Computed values

1. hexagonal TaPbSe2 [#187], (11-20) face, d_slab = 3.5 Å: DFT-PBE surface energy σ 0.7 J/m2
2. Heusler Ni2MnIn, (110) face, d_slab = 6.4 Å: DFT-PBEsol magnetic moment per atom 1.1 Bohr magnetons per atom
3. InGaScAlO6 [Cm]: MACE-MPA-0+D3(BJ) (machine-learned potential) polycrystalline shear wave velocity 2.807 km s⁻¹, Debye temperature from elastic constants 413.2 K
4. monoclinic HfZrS2Se2 [#12]: GLLB-SC calculated smallest direct gap 0.925 eV
5. CuPt-ordered InGaP2 [#160], neutral missing In atom, 28-atom supercell under +1.5% (0001) biaxial strain ({111} of the parent cubic lattice): DFT-PBE (remark: doubtful: the moment doesn't fit the electron count, so bands are partly filled on this k-mesh) total magnetic moment per cell 0.792 μ_B, largest atomic spin magnetic moment 0.283 μ_B
6. tetragonal MgHg2Te3 [#119]: SevenNet-l3i5 (machine-learned potential) (remark: without LO-TO splitting) maximum zone-center phonon frequency (no LO-TO splitting) 232 cm^-1
7. Bi3SbTe6, 2D sheet: DFT-PBE IP 5.3 eV
8. bcc gold, substitutional Mn impurity, 1/32 substitution: DFT (r2SCAN) (remark: doubtful: it includes the strain energy of another functional's geometry) substitution energy 2.7 eV
9. rhombohedral ScGaO3 [#161], (11-20) face, d_slab = 10.3 Å: DFT-PBEsol IP 6.9 eV
10. tetragonal LuSi2NbO8 [#119]: DFT-PBE hole effective mass (harmonic mean over directions) 3.331 m₀, isotropic shear modulus μ (Hill approximation) 94.43 GPa, Hill Young's modulus E_H 244.2 GPa, c11 362.7 GPa, c12 54.58 GPa, c13 129.5 GPa
11. Ruddlesden–Popper Sr3Ti2O7, neutral missing O atom (site 3 of 3), 48 atoms per supercell, pure elements as reference: r²SCAN+rVV10 (remark: doubtful: it includes the strain energy of another functional's geometry) ΔE_f 5.8 eV
12. W2MoSi6 [C222], (001) surface, 19.8 Å film: DFT-PBEsol work function Φ 4.3 eV